DFT results

At the r²SCAN level, HgCd5O6 (C2/m) shows a shear modulus G of 38 GPa and a modulus of elasticity in tension of 104 GPa.